When a Hf atom (bonded to 4 Cl, and to 2 N of the surface) of intact adsorbed HfCl4 on bare (10-10) face of AlN (coverage 1.08 × 10¹⁴ cm⁻²) is calculated with PBEsol ΔSCF on r2SCAN+rVV10 geometries (remark: its lab check passed, but had no case like this; its calibration, in a metal, may not carry over; less sure, as electrons probably drifted into a level that the hole pulls down; less sure for a transition metal in a compound), the core-level Hf 4f7/2 binding energy (from the vacuum level of the adsorbate-free surface, calibrated to one measured line) is 21.95 eV.
We ran r2SCAN ΔSCF on r2SCAN+rVV10 geometries on a Hf atom (bonded to 4 Cl, and to F of the surface) of intact adsorbed HfCl4 on F-terminated amorphous SiO2 (4.1 F nm⁻²) (coverage 0.69 × 10¹⁴ cm⁻²) (remark: its lab check passed, but had no case like this; one small patch, and a learned potential made the glass; the surface is metastable, as it has a lower form; its calibration, in a metal, may not carry over; less sure for a transition metal in a compound) and found that its core-level Hf 4f7/2 binding energy (from the vacuum level of the adsorbate-free surface, calibrated to one measured line) is 23.64 eV.
When a surface Hf atom (bonded to 6 O, and to Br of the adsorbate; 1.6 Å below the adsorbate-free surface's top heavy atom; one of 3 alike) beside intact adsorbed HfBr4 on hydroxylated monoclinic HfO2 (-111) facet with 2.3 terminal OH and 2.3 μ-OH groups per nm² (coverage 0.76 × 10¹⁴ cm⁻²) is calculated with PBEsol ΔSCF on r2SCAN+rVV10 geometries (remark: its lab check passed, but had no case like this; its calibration, in a metal, may not carry over; at best metastable, as a reacted form is lower; a bond of the surface opens; less sure for a transition metal in a compound), the core-level Hf 4f7/2 binding energy (from the vacuum level of the adsorbate-free surface, calibrated to one measured line) is 21.09 eV.
We ran r2SCAN ΔSCF on r2SCAN+rVV10 geometries on a Hf atom (in F4Hf; bonded to 4 F, and to Cl of the surface) of reacted HfF4 (turned into ClF4Hf (with Cl from the slab, on Si)) on 2×1-reconstructed Si(100) slab with both atoms of every dimer singly Cl-terminated (coverage 0.85 × 10¹⁴ cm⁻²) (remark: its lab check passed, but had no case like this; its calibration, in a metal, may not carry over; other products may be lower; less sure, as electrons probably drifted into a level that the hole pulls down; less sure for a transition metal in a compound) and found that its core-level Hf 4f7/2 binding energy (from the vacuum level of the adsorbate-free surface, calibrated to one measured line) is 22.95 eV.
We ran PBEsol ΔSCF on r2SCAN+rVV10 geometries on a Hf atom (in C9H24HfN3; bonded to 3 N, and to Ge of the surface) of the adsorbed product of the step Ge-H* + Hf(NEtMe)4 → Ge-Hf(NEtMe)3* + HNEtMe on 2×1-reconstructed Ge(100) slab with both atoms of every dimer singly H-terminated (coverage 0.78 × 10¹⁴ cm⁻²) (remark: its lab check passed, but had no case like this; its calibration, in a metal, may not carry over; the product may have lower forms; less sure for a transition metal in a compound) and found that its core-level Hf 4f7/2 binding energy (from the vacuum level of the adsorbate-free surface, calibrated to one measured line) is 19.70 eV.